Compound  Space group  Case  Theory  Remark  Result
monoclinic hafnium dioxide  -  $\mathrm{Li_{i}}$–$\mathrm{Sn_{Hf}}$ complex, 0 charge state, S = 1/2, symmetry close to C1  r2SCAN on HSE06 geometries  this charge is never the stable one  spin population summed over all Hf atoms 0.09 electrons; spin population summed over all Li atoms 0.02 electrons; spin population summed over all O atoms 0.51 electrons; spin population summed over all Sn atoms 0.38 electrons
AlN(10$\bar{1}$0) fully covered with Al-OH and N-H groups (one OH per top Al, one H per top N)  -  C atom (bonded to 3 H and Ga; one of 3 alike) of intact adsorbed GaMe3, coverage = 1.08/nm2  r2SCAN ΔSCF on r2SCAN+rVV10 geometries  not checked against measurements; the surface is metastable, as it has a lower form  C 1s CLS (ref.: C bonded to 3 H and Ga in GaMe3 gas) -1.66 eV; C 1s initial-state shift with respect to C bound to 3 H and Ga in the gas-phase GaMe3 molecule -0.62 eV; ΔBE_final(C 1s) vs. gas-phase GaMe3, C with 3 H and Ga neighbours -1.04 eV
Ge+Sn co-substituted ZrO$_2$ with the tetragonal P42/nmc structure (cation-site fractions: 6.25% Ge, 6.25% Sn)  -  σ = 0, single SQS configuration, Zr$_{28}$Ge$_2$Sn$_2$O$_{64}$  r2SCAN+rVV10  -  effective coordination number of Ge 4.0; average bond length l$_{av}$ of Ge 1.787 Å; effective coordination number of Zr 6.4; average bond length l$_{av}$ of Zr 2.140 Å; effective coordination number of Sn 6.2; average bond length l$_{av}$ of Sn 2.094 Å
InP  F-43m  Ga on In's site at the P core of the 90° Shockley partial, Burgers vector 1/6⟨112⟩, line along ⟨110⟩, glide plane (111), core structure: glide set, with the double-period reconstruction, one defect per 16.7 Å of line  DFT (r2SCAN)  this method missed its lab check in Si  defect–dislocation interaction energy at defect charge q = 0, with attraction counted as positive 0.19 eV
Ga-Zn-O in the amorphous phase (Ga:Zn at. ratio 2:1)  -  O atom (bonded to 3 Zn; 2.96 Å from the defect) at interstitial H (charge -1; as H on metal; nearest metals Ga at 1.6 Å, Zn at 1.8 Å, Zn at 3.0 Å, Ga at 3.4 Å and Ga at 3.4 Å)  DFT (r2SCAN)  such values missed their lab check; a learned potential made the glass; usually not the lowest form at this charge  ¹⁷O NMR quadrupolar coupling parameter C_Q -2.41 MHz; quadrupolar asymmetry 0.62
bare α-Al2O3(0001)  -  band of the antisymmetric Al-O stretch of O bonded to three Al and Mo (the higher in wavenumber of 2 such; one mode per cell) at the reacting site after the step MoF6 → MoF5* + F*, 1.4 nm² cell  r2SCAN+rVV10  the product may have lower forms  average length of the stretching bonds 1.836 Å; Cartesian interatomic force constant along the bond 8.9 eV/Å²
short-circuited TaN(111)/Hf$_{0.5}$Zr$_{0.5}$O$_2$(001)/TaN(111) capacitor with a polar Pca2_1 film and Ta-terminated electrodes  -  10 cation planes thick, ordered alloy, rock-salt TaN strained to fit the film, abrupt single-domain model, polarization counted from cubic fluorite, at the interface that the polarization points toward  r2SCAN+rVV10  not checked against measurements; an electrode reconstructed  number of contacts from film O to electrode Ta, normalized by interface area 10.1 per nm²; closest O(film)···Ta(electrode) contact 2.00 Å; average O(film)–Ta(electrode) contact distance 2.13 Å; number of contacts from film Zr to electrode Ta, normalized by interface area 15.1 per nm²; closest Zr(film)···Ta(electrode) contact 2.90 Å; average Zr(film)–Ta(electrode) contact distance 3.31 Å
α-cristobalite SiO2(101) with 4.9 single silanols per nm²  -  band of the Si-O stretch of OH bonded to Si (the higher in wavenumber of 2 such; one mode per cell) at the reacting site after the step O-SiH3* + H2O → O-SiH2(OH)* + H2 (earlier: SiH3(NiPr2) binds at O-H and loses NiPr2 as HNiPr2), 1.6 nm² cell  r2SCAN+rVV10  not checked against measurements; the product may have lower forms  absolute IR intensity A per cell (E-field perpendicular to the surface) 130 km/mol
a-Al$_2$O$_3$/β-Ga$_2$O$_3$($\bar{2}$01)  -  O vacancy (charge 0; 2.6 Å into the amorphous Al2O3 from the interface; nearest its centre are Al at 1.5 Å, Al at 1.8 Å and Al at 1.9 Å) in a stack  PBEsol on HSE06 geometries  atoms' shifts narrowly missed their lab check; one small model of the interface; the glass has partly ordered  initial-state O 1s BE shift due to the defect for the atom with the higher of 2 distinct values 3.3 Å from its center 0.10 eV; initial-state shift in the 2p binding energy of one aluminum atom caused by the defect centered 3.3 Å away -0.07 eV; defect-induced Al 2p XPS binding energy shift in the initial-state approximation for the one atom of the lower-valued of 2 types located 3.5 Å from the center of the defect 0.04 eV; initial-state Al 2p BE shift due to the defect for the atom with the higher of 2 distinct values 3.5 Å from its center 0.14 eV
bare aluminum (111) substrate  -  band of the skeletal bend at C bonded to three C and Ru (the lower in wavenumber of 2 such; 2 modes per cell) at the reacting site after the step Ru(dmbd)(CO)3 → Ru(dmbd)(CO)2* + CO* (dmbd = 2,3-dimethylbutadiene), simulation cell of 1.1 nm²  rev-vdW-DF2  such values missed their lab check in r2SCAN+rVV10; the product may have lower forms  intensity-weighted band center in the harmonic approximation 403 cm-1
reaction Ni(EtCp)2(g) + 2 CH3OH(g) → Ni(s) + 2 HCHO(g) + 7 C2H2(g) + 4 H2(g)  -  -  optB88-vdW//rev-vdW-DF2  this method missed its lab check, putting depositions too far uphill  ZPE-uncorrected reaction energy (electronic energies only) 18.18 eV; Gibbs free energy of reaction at 200 °C and 1 bar partial pressure of each gas 9.46 eV; Gibbs free energy of reaction at 300 °C and 1 bar partial pressure of each gas 7.98 eV; Gibbs free energy of reaction at 400 °C and 1 bar partial pressure of each gas 6.49 eV
the reaction CH2* → CH* + H* on Co/Si-terminated CoSi2(110)  -  -  harmonic transition-state theory on RPBE//rev-vdW-DF2  a much lower path may exist  log10 of the forward rate constant in s⁻¹ at 200 °C 0.5; log10 of the forward rate constant in s⁻¹ at 300 °C 2.7; log10 of the forward rate constant in s⁻¹ at 400 °C 4.3; common logarithm of the rate constant of the back reaction in s⁻¹ per site, at 300 °C and unit coverages 6.0
monoclinic zirconium oxide  P2$_1$/c, No. 14  $\mathrm{Nb_{Zr}}$–$\mathrm{Cl_{O}}$ complex, charge -1, spin 1/2, on the O site with 3 Zr at a mean 2.09 Å, about C1 symmetry, nucleus: Zr with 7 O at 2.11 to 2.31 Å, 3.02 Å from the atom with the most spin  hybrid DFT (HSE06)  not checked against measurements  quadrupolar coupling constant of ⁹¹Zr -11.1 MHz; η$_{EFG}$ 0.60
wurtzite gallium mononitride  P6$_3$mc, No. 186  $\mathrm{W_{Ga}}$, charge +2, spin 1/2, about Cs symmetry, nucleus: Ga with 4 N at 1.92 to 2.03 Å, 3.27 Å from the atom with the most spin, mean of 2 alike  hybrid DFT (HSE06)  the isotropic part lacks core polarization  isotropic hyperfine parameter a(⁶⁹Ga) 39.1 MHz; axial hyperfine coupling constant b of ⁶⁹Ga (with A∥ = a + 2b) 2.27 MHz
gas-phase dissociative ionization e⁻ + BMe2(NiPr2) → BMe(NiPr2) + CH3⁺ + 2 e⁻  -  -  PBE0-D3(BJ)//ωB97X-D3(BJ)  not checked against measurements  minimum energy thermochemically required for the reaction at 0 K 14.07 eV
an O vacancy holding one H in amorphous In-W-Zn oxide (In:W:Zn = 3:1:2)  -  mean over sites  HSE06 (relaxed in HSE06) + transition-state theory with r2SCAN prefactors  a learned potential made the glass; not checked against measurements  common logarithm of the jump frequency in s⁻¹ for the lowest-barrier H migration step among metal cations, charge state +1, at 100 °C -4.9; common logarithm of the jump frequency in s⁻¹ for the lowest-barrier H migration step among metal cations, charge state +1, at 250 °C 0.1; common logarithm of the jump frequency in s⁻¹ for the lowest-barrier H migration step among metal cations, charge state +1, at 400 °C 2.9